First-principles data

CCSD(T)//ωB97X-D3(BJ) gives the homogeneous gas reaction BCl3 + SiHCl → BCl2SiHCl2 (bond insertion) an enthalpy change of the reaction at 298 K of -190.2 kJ/mol.

PBE0-D3(BJ)//ωB97X-D3(BJ) gives the gas-phase abstraction Rh(EtCp)(chd) + Br → Rh(cyclo[CH2CHCHCHCHCH])(EtCp) + HBr (chd: 1,3-cyclohexadiene) (remark: the same calculation in ωB97M-V missed its lab check on transition metals' reaction enthalpies) an enthalpy change of the reaction at 298 K of -23.4 kJ/mol.

r2SCAN-D4//ωB97X-D3(BJ) predicts that PtH(CH3)(CO)2 + BH3 → PtH2(CO)2 + BH2CH3 (gas-phase ligand exchange) (remark: not checked against measurements) has an enthalpy change of the reaction at 298 K of -66.3 kJ/mol.

optB88-vdW//PBE0-D3(BJ) gives the gas-phase reaction HfI3 → HfI2 + I (remark: not checked against measurements) a reaction enthalpy ΔrH at T = 298 K of 352.2 kJ/mol.